Simulation summary

α-cristobalite SiO2(101) with 4.9 single silanols per nm², reaction O-SiH3* + MeNH2 → O-SiH2(NHMe)* + H2 (co-reactant's ligand exchange; following O-H* + SiH3(NiPr2) → O-SiH3* + HNiPr2; the grafted Si is bonded to one O of the surface), 1.63 nm² cell by RPBE//r2SCAN+rVV10 (remark: r2SCAN+rVV10 missed its lab check on barriers; a higher saddle may lie on the way) => energy barrier relative to the adsorbed reactants 1.30 eV, ΔE‡ relative to separated reactants 0.95 eV, transition-state energy relative to the adsorbed products 1.50 eV